We ran r2SCAN meta-GGA on the As7 In8 P1(110) surface in F-43m (remark: on the In4As3P side of (110), next to In and P) and found that its dissociative adsorption barrier of gas-phase H2 (r2SCAN) is 0.986 eV, its energy of dissociatively adsorbed H2 with adjacent fragments, using the r²SCAN functional is 0.11 eV and its energy of the H2 dissociation transition state with the r2SCAN functional is 0.99 eV.

When SrEr2Se4 in Pnma is calculated with r2SCAN+rVV10, the cell volume per atom is 26.8 A^3/atom.